DFT results

| Formula | Symmetry | Theory | Calculated band gap [eV] |
|---|---|---|---|
| AlGaSSe2 | Cc | HSEsol | 2.71 |